GGA-PBEsol gives Ti2Cu4Ni2B (space group I4/mmm, tetragonal) a ΔHf of 0.0 eV/atom.
PET-OMAD-S (machine-learned potential) gives SrLaCu4Si4 (space group Cmmm, orthorhombic) a ΔHf of -0.5 eV/atom.
HSE gives AlSnO3 (space group P-31m, trigonal) (remark: doubtful: it includes the strain energy of another functional's geometry) a ΔHf of -2.3 eV/atom.
r2SCAN+D3(BJ)-ATM predicts that In7As2Bi5 (space group R3m) has a ΔHf of -0.1 eV/atom.
SevenNet-0 (machine-learned potential) gives Au3AsSe4 (space group P-43m, cubic) a ΔHf of 0.0 eV/atom.
GGA-PBEsol gives LiTiIrSn (space group F-43m, cubic) a ΔHf of -0.7 eV/atom.
r2SCAN+D3(BJ) gives Na2CuAs (space group Cmcm, orthorhombic) a ΔHf of -0.5 eV/atom.
GGA-PBEsol predicts that Pt4Ag6LiAu (space group I4/mmm, tetragonal) has a ΔHf of -0.1 eV/atom.